## ZrCl4 on AlN(0001) where there are three F to every four outermost Al atoms, molecular adsorbate, areal density 1.00 nm⁻²
r2SCAN+rVV10 results
remark: not checked against measurements; the slab has an unscreened polarization field; a bond of the surface opens
adsorbate binding energy Eb (more negative = stronger binding): -3.45 eV

## diamond cubic Si [Fd-3m], Se_Si-Sn_Si complex, charge +1, spin 1/2, about C3v symmetry, nucleus: Se with 3 Si at 2.51 Å and 1 Sn at 2.71 Å, part of the defect, 2.51 Å from the atom with the most spin
DD-PBE0 on HSE06 geometries results
remark: probably depends on the cell's size; the isotropic part lacks core polarization
isotropic ⁷⁷Se hyperfine coupling constant: 1513 MHz
anisotropic ⁷⁷Se hyperfine coupling constant b (A∥ = a + 2b): 5.38 MHz